First-principles data

HSE06+D3(BJ) run on C₆H₄BCl₃N₂Se (C2/m), pressurized to 3 GPa finished: theoretical energy band gap = 2.11 eV
PBEsol run on Sr₆AsP₂At₃ (C2/m), ε_[100] = +2%, uniaxial finished: theoretical energy band gap = 1.44 eV
HSE06+D3 run on ordered HfPtS₁.₅Se₂.₅ (P3m1), ε_[11̄00] = -2%, uniaxial finished: theoretical energy band gap = 0.75 eV
HSE06+D3(BJ) run on HfSeTe (Immm), at 4.5 GPa (remark: doubtful) finished: theoretical energy band gap = 0.50 eV